DFT results

1. CuRh3 in P-6m2: DFT-PBEsol elastic Debye temperature θD 421.5 K
2. BaCu2In in R-3m: DFT-PBEsol elastic Debye temperature θD 202.8 K
3. RhKSeS in C2/m: SOGGA elastic Debye temperature θD 310.5 K
4. W5Ta2Al in Pm: DFT-PBEsol elastic Debye temperature θD 326.1 K